DFT results

formula, system, functional, remark, "E_seg at the most favorable segregation site, relative to a substitutional site in bulk Al (negative if bound) [eV]"
Zr at the Σ3 (112)[1-10] symmetric tilt grain boundary in fcc Al, one solute atom per 0.78 nm², r2SCAN, this method missed its lab check; may depend on the cell's size, -0.60